First-principles data

cyclo[CH2CH2CH2CH2CH2CH] adsorbed on Ir(100) by rev-vdW-DF2 -> shortest adsorbate-to-substrate C–Ir bond distance 2.15 angstrom, max. C-C bond length (adsorbate) 1.53 angstrom
polar orthorhombic (Pca21) Hf$_{0.5}$Zr$_{0.5}$O$_2$ with Al on 6.25% of the cation sites and P on 6.25% of the cation sites, stress-free, one quasi-random Hf14Zr14Al2P2O64 cell by r2SCAN+rVV10 -> mean Born effective charge on Al atoms 3.24 e, mean Born effective charge on Hf atoms 5.19 e, mean Born effective charge on Zr atoms 5.26 e, mean Born effective charge on P atoms 4.11 e, mean Born effective charge on O atoms -2.52 e